## KTlCdZrS$_4$ [I222]
HSE06 hybrid DFT results
computed band gap: 3.43 eV